Simulation summary

InGaZnO$_4$ quenched into the amorphous state at 270 K ps⁻¹, Ga atom (bonded to 4 O at 1.80 to 1.87 Å), pristine structure from quench run 4 by r2SCAN with semicore states (remark: such values missed their lab check; a learned potential made the glass) → nuclear quadrupole coupling constant C_Q of ⁷¹Ga -12.6 MHz